Computed values

Formula	Symmetry	Theory	Result
intermetallic La3Pd7Ga4	C2/m	r²SCAN	mean Bader charge (La) 1.55 e; mean Bader charge (Pd) -0.74 e; mean Bader charge (Ga) 0.13 e
magnesium mercury bromide MgHgBr2	R-3m	r²SCAN+rVV10	mean Bader charge (Mg) 1.71 e; mean Bader charge (Hg) 0.00 e; mean Bader charge (Br) -0.86 e
intermetallic Mg2In5Bi4	P2/m	r²SCAN+rVV10	mean Bader charge (Mg) 1.47 e; mean Bader charge (In) 0.10 e; mean Bader charge (Bi) -0.86 e
lanthanum cobalt germanide La3Co2Ge3	Cmcm	r²SCAN	mean Bader charge (La) 1.34 e; mean Bader charge (Co) -0.31 e; mean Bader charge (Ge) -1.13 e
intermetallic Hf7Co2Bi2	Imm2	r²SCAN	mean Bader charge (Hf) 1.04 e; mean Bader charge (Co) -2.24 e; mean Bader charge (Bi) -1.39 e
NiAs-type BaO	P63/mmc	r²SCAN	mean Bader charge (Ba) 1.46 e; mean Bader charge (O) -1.46 e
RhPd2Pt	P4/mmm	r²SCAN	mean Bader charge (Rh) 0.10 e; mean Bader charge (Pd) 0.04 e; mean Bader charge (Pt) -0.17 e
cesium lithium cerium bromide CsLiCeBr5	C2/c	r²SCAN+U	mean Bader charge (Cs) 0.87 e; mean Bader charge (Li) 0.91 e; mean Bader charge (Ce) 2.01 e; mean Bader charge (Br) -0.76 e